GGA-PBEsol run on perovskite-type NbO3Rb (Amm2, No. 38), under uniaxial strain of +1.2% in the [001] direction finished: lowest optical-branch frequency at the BZ center (negative for an imaginary mode) = 106.4 cm^-1, average electronic part of the relative permittivity = 5.235, static refractive index n(0) averaged over directions = 2.288
GGA-PBEsol run on AlAs2B, ultrathin sheet finished: ionization potential = 5.2 eV
GGA-PBEsol run on EuSiZn (Immm, No. 71), ε_biax = -1.6% in the (100) plane finished: D(E) averaged from about 0.2 eV below to about 0.2 eV above E_F = 1.647 states/eV per atom, spin polarisation near the Fermi level = 87.95 %, largest atomic spin magnetic moment = 6.491 μB
PET-OMAD-S (machine-learned potential) run on MgZn (P63/mmc, No. 194) finished: mean atomic volume = 17 Å3/atom
GGA-PBEsol run on Cu3Al4 (C2/m), on the lattice of Ni3Al4 finished: D(E) averaged from about 0.2 eV below to about 0.2 eV above E_F = 0.338 states/eV per atom
rSCAN run on HfSSe, ultrathin sheet (remark: doubtful) finished: ionization potential = 6.2 eV
GGA-PBEsol run on Hg4SSe2Te (P3m1) finished: B_0 = 49 GPa
r2SCAN+D3(BJ) run on Sn5MgO6 (P4mm), +2.25% biaxial strain in the (001) plane, other dimensions held finished: average electron effective mass = 0.40 m0
GGA-PBEsol run on WCoAl2 (P4/mmm) (remark: without LO-TO splitting) finished: maximum zone-center phonon frequency (no LO-TO splitting) = 376 cm^-1
GGA-PBE run on Hf3N6Ta2Zr (C2, No. 5), under uniaxial strain of -1.2% in the [001] direction finished: unit-cell parameter a = 9.278 Å, lattice constant b = 5.369 Å, unit-cell edge length c = 6.234 Å, crystal density = 13.09 g/cm^3, avg. NN distance r_NN = 2.216 Å, d_min(Hf–first shell) = 2.230 Å
LDA run on CuAl (Pm-3m) finished: D(E) averaged from about 0.2 eV below to about 0.2 eV above E_F = 0.325 states/eV per atom, Fermi velocity averaged over the Fermi surface = 9.017 10⁵ m/s
MACE-MPA-0 (machine-learned potential) run on AsBNb2 (P63/mmc, No. 194) (remark: without LO-TO splitting) finished: maximum zone-center phonon frequency (no LO-TO splitting) = 485 cm^-1
SevenNet-l3i5 (machine-learned potential) run on BiCrPbSe6Sr (F-43m, No. 216) finished: lowest optical-branch frequency at the BZ center (negative for an imaginary mode) = -96.22 cm^-1
r²SCAN run on CN4Ti4V (Immm, No. 71), ε_biax = -1.5% in the (001) plane finished: unit-cell parameter a = 2.946 Å, lattice constant b = 4.152 Å, unit-cell edge length c = 15.13 Å, crystal density = 5.572 g/cm^3, avg. NN distance r_NN = 2.076 Å, d_min(Ti–first shell) = 2.076 Å
GW (G0W0@PBE) run on C6Si5Zr (P3m1, No. 156) finished: calculated lowest direct band-gap energy E_dir = 1.449 eV
SevenNet-l3i5 (machine-learned potential) run on GaAl2PAs2 (P3m1), +1% uniaxial strain along [0001] finished: strain energy = 0.779 meV/atom, σ (uniaxial, tension positive) = 1.112 GPa